DFT results

La2SiN3 (space group Cmce) / r²SCAN / formation enthalpy -1.51 eV atom⁻¹
ScCl3 (space group R-3), no spin / r2SCAN+rVV10 / formation enthalpy -2.51 eV atom⁻¹; vs measured: ScCl3 (R-3): formation enthalpy -925.1 kJ/mol (298 K)
CePd₂Sn₃ (space group Pbcm, #57) / r²SCAN / formation enthalpy -0.69 eV atom⁻¹
Ca₂TiPt₇As₃ (space group I4̄m2, #119) / r²SCAN / formation enthalpy -0.91 eV atom⁻¹
La2ScGaO6 (space group P21/c) / r²SCAN / formation enthalpy -3.40 eV atom⁻¹
GdCuAl (space group P6̄2m, #189) / r²SCAN / formation enthalpy -0.44 eV atom⁻¹
Sc₃Te (space group Cmcm, #63) / r²SCAN / formation enthalpy -0.68 eV atom⁻¹
Hf2Ti3C4 (space group C2/m) / r²SCAN / formation enthalpy -0.97 eV atom⁻¹